DFT results

monoclinic TiNbAl₄ (space group Pm)
functional: MS-PBEl
remark: doubtful: it includes the strain energy of another functional's geometry
alloy formation enthalpy from the Cmmm parent compounds TiAl₂ and NbAl₂: -7.956 meV per atom